First-principles data

When LaYO3 [P3m1, No. 156] is calculated with HSE06@PBE, the calculated energy band gap is 5.93 eV.
When TiMoAl4 [P2/c] is calculated with PBE, the DOS within ~0.4 eV of EF is 0.649 states/eV per atom.
When AlBN2 [R3m, No. 160] (-1% biaxial strain parallel to (0001)) is calculated with SevenNet-l3i5 (machine-learned potential), the softest optical mode frequency at q = 0 (negative if unstable) is 279.1 cm⁻¹.
When Ba2VRuO6 [P4/mmm, No. 123] is calculated with PBEsol, the DOS within ~0.2 eV of EF is 0.376 states/eV per atom and the maximum site-projected spin moment is 0.836 Bohr magnetons.